Computed values

the reaction acac* → CH3C(CH)O* + CH3CO* on Ir(100), acac: acetylacetonate; harmonic transition-state theory on r2SCAN+rVV10//rev-vdW-DF2 (remark: the same calculation in rev-vdW-DF2 missed its lab check on barriers); log10 k_fwd (s⁻¹) at 200 °C: 9.1; log10 k_fwd (s⁻¹) at 300 °C: 9.8; log10 k_fwd (s⁻¹) at 400 °C: 10.4; log10 of the reverse rate constant in s⁻¹ at 300 °C, per site at unit coverages: 1.0